Calculated properties

Formula; Space group; Theory; Remark; Result
CaGeTeSe; P2/m; rev-vdW-DF2; -; harmonic average of the effective mass of holes over crystal directions 0.441 mₑ
NaInS2 (sodium indium sulfide); P3m1; HSEsol; doubtful; harmonic average of the effective mass of holes over crystal directions 0.666 mₑ
Rb2PoBr6; I4/m; GGA-PBEsol; -; "harmonic average of the effective mass of holes over crystal directions 1.425 mₑ; shear modulus (VRH average) 4.00 GPa; Young's modulus (Voigt–Reuss–Hill average) 10.70 GPa; c11 18.54 GPa; c12 5.28 GPa"
Y4O4I3Br; Cm; rVV10; doubtful; harmonic average of the effective mass of holes over crystal directions 0.944 mₑ
Cd2Cs4Se3S; Cm; r²SCAN; doubtful; harmonic average of the effective mass of holes over crystal directions 1.756 mₑ
Mg2Hg3S4Se; R3m; TASK; -; harmonic average of the effective mass of holes over crystal directions 0.408 mₑ
GaBa2O3Cl; P4/nmm; OFR2; -; harmonic average of the effective mass of holes over crystal directions 1.644 mₑ
TiZrS2Se2; P3m1; r²SCAN+rVV10; -; harmonic average of the effective mass of holes over crystal directions 0.192 mₑ
ScAs3Se2Te4; R3m; rVV10; -; harmonic average of the effective mass of holes over crystal directions 0.327 mₑ
Mg4CdSe5 (magnesium cadmium selenide); R3m; TM; -; harmonic average of the effective mass of holes over crystal directions 0.509 mₑ
B3NP2; Imm2; AM05; -; harmonic average of the effective mass of holes over crystal directions 0.280 mₑ
Na2HgSnSe4; I-4; rev-vdW-DF2; -; harmonic average of the effective mass of holes over crystal directions 0.427 mₑ
Tl2SiCl6; Fm-3m; r²SCAN; -; harmonic average of the effective mass of holes over crystal directions 0.872 mₑ
Cu2ZnI4 (copper zinc iodide); P-42m; r²SCAN+SOC; -; harmonic average of the effective mass of holes over crystal directions 0.581 mₑ
RuBiSe (ruthenium bismuth selenide); P21/c; DFT-LDA; -; harmonic average of the effective mass of holes over crystal directions 0.549 mₑ
ZrVI6 (zirconium vanadium iodide); P-31m; mBEEF; not the ground state; "harmonic average of the effective mass of holes over crystal directions 1.668 mₑ; maximum local spin moment 2.570 μB"